Simulation summary

* polar orthorhombic (Pca21) HfO2 with Be on 3.12% of the cation sites and compensating vacancies on 1.56% of the O sites, (001) film at 0% biaxial strain, one quasi-random Hf31BeO63 cell, uniform polarization reversal through the tetragonal structure: PBEsol (remark: not checked against measurements; the tetragonal structure is distorted) ΔEsw (switching barrier) 47.8 meV per formula unit, E_reversed − E_initial (dopants fixed in place) 4.1 meV per formula unit, spontaneous polarization Ps (half the switched charge along c) 50.5 μC/cm²
* wurtzite Zn0.67Mg0.33O with Na on 8.33% of the cation sites and compensating vacancies on 4.17% of the O sites, zero stress, single Zn28Mg16Na4O46 SQS, lowest-energy unconstrained switching path found, 48 f.u. reversed: r2SCAN+rVV10 (remark: not checked against measurements) ΔEsw (switching barrier) 42.3 meV per formula unit
* (Ca, Sn)-codoped w-AlN with Ca on 12.5% and Sn on 12.5% of cation sites, zero stress, single Al36Ca6Sn6N48 SQS, lowest-energy unconstrained switching path found, 48 f.u. reversed: r2SCAN+rVV10 (remark: not checked against measurements) ΔEsw (switching barrier) 70.0 meV per formula unit
* o-ZrO2 (Pca2₁, polar), (011) thin film, 0% biaxial misfit strain, collective polarization reversal passing through the tetragonal structure: PBEsol (remark: not checked against measurements) ΔEsw (switching barrier) 43.2 meV per formula unit, spontaneous polarization Ps (half the switched charge along c) 54.5 μC/cm²
* polar orthorhombic (Pca21) HfO2 with Nd on 6.25% of the cation sites and compensating vacancies on 1.56% of the O sites, (111) film at -2% biaxial strain, one quasi-random Hf30Nd2O63 cell, lowest unconstrained path found for polarization reversal in 32 formula units: LDA (remark: not checked against measurements) ΔEsw (switching barrier) 31.9 meV per formula unit
* wurtzite ZnO with Sn on 2.08% of the cation sites and compensating vacancies on 2.08% of the cation sites, stress-free, one quasi-random Zn46SnO48 cell, lowest unconstrained path found for polarization reversal in 48 formula units: r²SCAN (remark: not checked against measurements) ΔEsw (switching barrier) 51.0 meV per formula unit
* wurtzite-structure Al0.75Sc0.25N with 6.25% cation-site occupancy by hafnium and 2.08% charge-compensating metal-site vacancies, uniform switching path through layered-hexagonal, (0001) film, ε_biax = -1%, one quasirandom Al32Sc12Hf3N48 cell: r²SCAN (remark: not checked against measurements) ΔEsw (switching barrier) 264.7 meV per formula unit, E_reversed − E_initial (dopants fixed in place) 9.1 meV per formula unit, spontaneous polarization Ps (half the switched charge along c) 109.2 μC/cm²
* (Sr, Ge)-codoped w-GaN with Sr on 12.5% and Ge on 12.5% of cation sites, zero stress, single Ga36Sr6Ge6N48 SQS, lowest-energy unconstrained switching path found, 48 f.u. reversed: r²SCAN (remark: not checked against measurements) ΔEsw (switching barrier) 89.2 meV per formula unit
* polar orthorhombic (Pca21) ZrO2 with Er on 6.25% of the cation sites and compensating vacancies on 1.56% of the O sites, (111) film at -2% biaxial strain, one quasi-random Zr30Er2O63 cell, uniform polarization reversal with the polar and spacer layers swapping roles: PBEsol (remark: not checked against measurements) ΔEsw (switching barrier) 31.5 meV per formula unit, E_reversed − E_initial (dopants fixed in place) 19.0 meV per formula unit, spontaneous polarization Ps (half the switched charge along c) 53.0 μC/cm²
* polar orthorhombic (Pca21) Hf0.5Zr0.5O2 with Er on 6.25% of the cation sites and compensating vacancies on 1.56% of the O sites, (111) film at +2% biaxial strain, one quasi-random Hf15Zr15Er2O63 cell, uniform polarization reversal with oxygen crossing the cation planes, through Pbcm: LDA (remark: not checked against measurements) ΔEsw (switching barrier) 162.3 meV per formula unit, E_reversed − E_initial (dopants fixed in place) -3.8 meV per formula unit, spontaneous polarization Ps (half the switched charge along c) 69.4 μC/cm²
* wurtzite ZnO with Be on 8.33% of the cation sites, (0001) film at +3% biaxial strain, one quasi-random Zn44Be4O48 cell, uniform polarization reversal through the layered hexagonal structure: HSE06 on r2SCAN+rVV10 geometries (remark: not checked against measurements) ΔEsw (switching barrier) 155.1 meV per formula unit
* polar orthorhombic (Pca21) Hf0.5Zr0.5O2 with La on 6.25% of the cation sites, compensating vacancies on 1.56% of the O sites and uncompensated vacancies on 1.56% of the O sites, stress-free, one quasi-random Hf15Zr15La2O62 cell, uniform polarization reversal through the tetragonal structure: HSE06 on r2SCAN+rVV10 geometries (remark: not checked against measurements; an electronic state is unsure) ΔEsw (switching barrier) 61.0 meV per formula unit
* O-deficient orthorhombic Pca2_1 Hf0.5Zr0.5O2 with uncompensated vacancies on 1.56% of the O sites, (111) epitaxial film, biaxial strain of -2%, alloy modelled by one Hf16Zr16O63 SQS, spatially uniform switching by oxygen transit through the metal planes, via Pbcm: r2SCAN+rVV10 (remark: not checked against measurements) ΔEsw (switching barrier) 123.2 meV per formula unit, E_reversed − E_initial (dopants fixed in place) 2.9 meV per formula unit, spontaneous polarization Ps (half the switched charge along c) 64.1 μC/cm², spontaneous polarization in the film thickness direction 38.3 μC/cm²
* polar orthorhombic (Pca21) Hf0.5Zr0.5O2 with Sr on 3.12% of the cation sites and compensating vacancies on 1.56% of the O sites, (111) film at -2% biaxial strain, one quasi-random Zr16Hf15SrO63 cell, lowest unconstrained path found for polarization reversal in 32 formula units: r²SCAN (remark: not checked against measurements) ΔEsw (switching barrier) 29.2 meV per formula unit
* (Zn, Zr)-codoped w-AlN with Zn on 8.33% and Zr on 8.33% of cation sites, (0001) film, equibiaxial strain 0%, one SQS realization (Al40Zn4Zr4N48), lowest unconstrained path found for polarization switching in 48 f.u.: LDA (remark: not checked against measurements) ΔEsw (switching barrier) 88.8 meV per formula unit
* Pca2₁ ZrO2 with Si on 3.12% and Sn on 3.12% of the cation sites, zero stress, single Zr30SiSnO64 SQS, lowest-energy unconstrained switching path found, 32 f.u. reversed: r²SCAN (remark: not checked against measurements; the path passes a structure below both polar states) ΔEsw (switching barrier) 1.5 meV per formula unit
* polar orthorhombic ZrO2 (space group 29) with cation-site Zn at 3.12% and compensating O vacancies on 1.56% of the O sublattice, (111)-oriented film at 0% epitaxial strain, biaxial, one Zr31ZnO63 special quasirandom structure, uniform switching in which polar layers become spacers and vice versa: PBEsol (remark: not checked against measurements) ΔEsw (switching barrier) 38.8 meV per formula unit, E_reversed − E_initial (dopants fixed in place) 19.3 meV per formula unit, spontaneous polarization Ps (half the switched charge along c) 49.9 μC/cm²
* Pca2₁ HfO2 with Al on 3.12% and V on 3.12% of the cation sites, zero stress, single Hf30AlVO64 SQS, lowest-energy unconstrained switching path found, 32 f.u. reversed: r²SCAN (remark: not checked against measurements) ΔEsw (switching barrier) 38.1 meV per formula unit
* Pca2₁ HfO2 with Ca on 3.12% and Nb on 6.25% of the cation sites, zero stress, single Hf29Nb2CaO64 SQS, lowest-energy unconstrained switching path found, 32 f.u. reversed: r²SCAN (remark: not checked against measurements) ΔEsw (switching barrier) 60.9 meV per formula unit
* (Mg, Ti)-codoped w-AlN with Mg on 16.7% and Ti on 16.7% of cation sites, uniform switching path through layered-hexagonal, (0001) film, ε_biax = 0%, one quasirandom Al32Mg8Ti8N48 cell: r²SCAN (remark: not checked against measurements) ΔEsw (switching barrier) 262.0 meV per formula unit, E_reversed − E_initial (dopants fixed in place) -1.1 meV per formula unit, spontaneous polarization Ps (half the switched charge along c) 124.5 μC/cm²
* Pca2₁ HfO2 with Al on 12.5% and W on 6.25% of the cation sites, σ = 0, Hf26Al4W2O64 SQS (one configuration), homogeneous P reversal through P4_2/nmc: r2SCAN+rVV10 (remark: not checked against measurements; the path passes a structure below both polar states; probably an upper bound; the tetragonal structure is distorted) ΔEsw (switching barrier) 14.9 meV per formula unit
* Al-doped ferroelectric orthorhombic ZrO2 (Pca2_1) with 12.5% of the cations substituted, the dopants clustered on neighboring sites and charge-compensating vacancies on 3.12% of the O sites, Zr28Al4O62 simulation cell under stress-free conditions, homogeneous 180° switching through the Pbcm structure with oxygen crossing the metal-atom planes: PBEsol (remark: not checked against measurements) ΔEsw (switching barrier) 133.2 meV per formula unit, E_reversed − E_initial (dopants fixed in place) 7.8 meV per formula unit, spontaneous polarization Ps (half the switched charge along c) 80.4 μC/cm²
* polar Pca2₁ phase of ZrO2 doped with N on 3.12% of anion sites and compensated by vacancies on 1.56% of O sites, (001) film strained +2% biaxially, Zr32O61N2 model cell, polarization reversed uniformly by way of the tetragonal structure: HSE06 on r2SCAN+rVV10 geometries (remark: not checked against measurements; the path passes a structure below both polar states; the tetragonal structure is distorted) ΔEsw (switching barrier) 9.0 meV per formula unit
* polar orthorhombic HfO2 (space group 29) with cation-site Er at 6.25% and compensating O vacancies on 1.56% of the O sublattice, (111) epitaxial film, biaxial strain of -2%, alloy modelled by one Hf30Er2O63 SQS, spatially uniform switching by oxygen transit through the metal planes, via Pbcm: r2SCAN+rVV10 (remark: not checked against measurements) ΔEsw (switching barrier) 151.1 meV per formula unit, E_reversed − E_initial (dopants fixed in place) 8.4 meV per formula unit, spontaneous polarization Ps (half the switched charge along c) 66.0 μC/cm², spontaneous polarization in the film thickness direction 39.3 μC/cm²